First-principles data

At the RPBE ΔSCF on r2SCAN+rVV10 geometries level, a surface Mo atom (bonded to 10 Mo, and to N of the adsorbate; 0.1 Å above the adsorbate-free surface's top heavy atom) beside intact adsorbed NF3 on pristine molybdenum (110) substrate (0.89 nm⁻² coverage) (remark: its lab check passed, but had no case like this; at best metastable, as a reacted form is lower) shows a core-level Mo 3d5/2 binding energy (from the Fermi level, calibrated to one measured line) of 227.67 eV and a core-level Mo 3d5/2 binding-energy shift (relative to the substrate's own line) of -0.22 eV.